Simulation summary

When the gas-phase oxidative addition MoCl4 + CH3OH → MoH(CH3O)Cl4 is calculated with ωB97X-D3(BJ), the reaction entropy at 298 K and 1 bar is -167.9 J/(mol K) and the zero-point contribution to the reaction enthalpy is 0.9 kJ/mol. When gas-phase ligand exchange between SiCl(CH3)3 and SiH3N(CH3)2 to give Si(CH3)3(N(CH3)2) and SiH3Cl is calculated with ωB97X-D3(BJ), the reaction entropy at 298 K and 1 bar is -7.1 J/(mol K) and the zero-point contribution to the reaction enthalpy is -0.7 kJ/mol.